{"formula": "β-MoB2", "sg": "R-3m", "xc": "r²SCAN", "remark": "without LO-TO splitting", "ω_max(Γ) [cm^-1]": 914}